cubic RuMn2Hf3O [F-43m] | r2SCAN | magnetic moment per atom: 0.00 μB per atom
NaMnAlO3 [R3m] | r²SCAN+U | largest atom-resolved magnetic moment: 3.80 μ_B | magnetisation μ0M: 0.00 T | energetic preference for ferromagnetism over the lowest-lying alternative ordering: -299 meV per magnetic atom
SrTiO2 [P4/nmm] | r²SCAN+U | largest atom-resolved magnetic moment: 0.86 μ_B | magnetisation μ0M: 0.00 T | spin polarization ratio at the Fermi energy (absolute value): 0.00 % | energetic preference for ferromagnetism over the lowest-lying alternative ordering: -102 meV per magnetic atom
tetragonal ZnPd2FeP [P4/nmm] | r2SCAN | E_f: -0.42 eV per atom
tetragonal FeMn2S3 [I-4m2], (001)-oriented surface | r2SCAN | surface formation energy: 0.68 J m-2
cubic RuGaSr2O6 [Pm-3m] | HSE06 | mean atomic volume: 11.8 Å3/atom
trigonal Cu4Si3 [P-3m1] | r2SCAN | magnetic moment per atom: 0.00 μB per atom
cubic BiAlTa6 [F4132] | r2SCAN | shear modulus G: 48 GPa | E-modulus: 131 GPa
orthorhombic YGeF7 [Pmmn] | r²SCAN+rVV10 | E_f: -3.43 eV per atom
tetragonal Mg2Cu2O3 [P-4m2] | r2SCAN | largest atom-resolved magnetic moment: 0.58 μ_B | magnetisation μ0M: 0.02 T | spin polarization ratio at the Fermi energy (absolute value): 29 % | energetic preference for ferromagnetism over the lowest-lying alternative ordering: -29 meV per magnetic atom
ScCrTaO7 [P1] | r²SCAN+rVV10 | mean atomic volume: 12.8 Å3/atom
monoclinic TiRbTe2 [C2/m], (001)-oriented surface | r2SCAN | surface formation energy: 0.11 J m-2
orthorhombic B5O3N3 [Ama2], (100)-oriented surface | r2SCAN (remark: may be polar) | surface formation energy: 4.16 J m-2
RuIrSe4 [Pmn21] | r²SCAN+rVV10 | mean atomic volume: 19.0 Å3/atom
rhombohedral Mo3InF12 [R-3] | the RPA on formation and cohesion (on r²SCAN's orbitals) (remark: from fcc In) | RPA formation energy: -2.42 eV per atom
tetragonal Mn2B [I4/mcm], (111)-oriented surface | r2SCAN | surface formation energy: 2.75 J m-2
monoclinic VMnZn3N4 [Cm] | r2SCAN | mean atomic volume: 11.6 Å3/atom
MoAu3P2 [P3] | r²SCAN+rVV10 | density ρ: 12.31 g cm⁻³ | energy above the convex hull of competing phases: 65 meV per atom | E_coh per atom: 4.31 eV per atom | total DOS at the Fermi energy: 0.22 per eV per atom
SmGdCrNiSi4 [Pmmn], (100) surface | r2SCAN | workfunction: 4.15 eV
monoclinic TaBF8 [C2/m] | r²SCAN+rVV10 | magnetic moment per atom: 0.00 μB per atom
monoclinic Y2CaBa2C3 [C2/m] | r2SCAN | E_f: 0.22 eV per atom
orthorhombic VNiTe2 [Pmna] | r²SCAN+rVV10 | bulk elastic modulus: 38 GPa
triclinic Be2Sb2O7 [P-1] | r2SCAN | bulk elastic modulus: 170 GPa
monoclinic IrBi2O5 [C2/m] | r²SCAN+rVV10 | density ρ: 10.51 g cm⁻³ | energy above the convex hull of competing phases: 89 meV per atom | E_coh per atom: 4.50 eV per atom | total DOS at the Fermi energy: 0.23 per eV per atom
tetragonal Zn2Fe5V3 [P4mm] | r2SCAN | mean atomic volume: 12.9 Å3/atom
monoclinic TiFe2BaO6 [Cm] | r²SCAN+U | magnetic moment per atom: 0.25 μB per atom
Sc3Zr3IrSb2 [P-62m] | PBEsol | E_f: -0.74 eV per atom
SrTi3Ag5 [P21/m] | r2SCAN | E_f: 0.01 eV per atom
orthorhombic CaBaSi [Pnma] | r2SCAN | mean atomic volume: 33.1 Å3/atom
cubic MoMgBa2O6 [Fm-3m] | r2SCAN | magnetic moment per atom: 0.00 μB per atom
tetragonal Zn2OSe [I-42d] | r²SCAN+rVV10 | density ρ: 5.78 g cm⁻³ | energy above the convex hull of competing phases: 96 meV per atom | E_coh per atom: 3.38 eV per atom
orthorhombic TiScMnO5 [Pbam] | r²SCAN+U | magnetic moment per atom: 0.00 μB per atom